Simulation summary

With PBEsol on HSE06 geometries, we obtain for the vacancy-phosphorus pair (V_{Si}–P_{Ge}) in zinc-blende Si0.5Ge0.5 (an ordered alloy, charge -2, spin 1/2, about Cs symmetry, nucleus: Ge with 4 Si at 2.41 to 2.44 Å, 4.19 Å from the atom with the most spin, mean of 2 alike) (remark: rough, as it's sensitive to the k-mesh; the isotropic part lacks core polarization) a ⁷³Ge Fermi contact hyperfine interaction of -5.37 MHz and a b(⁷³Ge) (hyperfine tensor with A∥ = a + 2b) of -1.40 MHz.